First-principles data

inward diffusion of H at the W(110) surface (the most weakly bound atom of an adsorbed layer of 10.5 H atoms/nm² (6 per cell), with the others left on the surface, from its most stable site up to 2.15 Å deep to that 2.15 to 4.3 Å deep) was studied in rev-vdW-DF2 (remark: not checked against measurements), where its rate prefactor ν at 300 °C equals 1.1e+13 s⁻¹.